DFT results

Q: What does GGA-PBEsol give for Ru2PdNi3GeSi2 in Amm2 (Amm2 order with 67% unlike pairs)?
A: The calculated energy gap is 0.00 eV.

Task: estimate the r²SCAN result for SrW₂Se₆ in C2/m.
Answer: calculated energy gap 0.62 eV

Q: What does GAM give for HfMo₅ in Cmmm (lattice fixed to that of TiMo₅)?
A: The calculated energy gap is 0.00 eV.

Q: What does HSE12 give for W₂SO₅ in P4mm (+1.2% shear, axes [001] and [110])?
A: The calculated energy gap is 1.97 eV.